Formula  System  Method  Bader charge on Pb for defect charge state q = +1 [e]  Bader charge on Pb for defect charge state q = 0 [e]  Bader charge on Pb for defect charge state q = -1 [e]
MgAl2O4 spinel  Pb_Al center  r2SCAN  2.17  1.65  1.26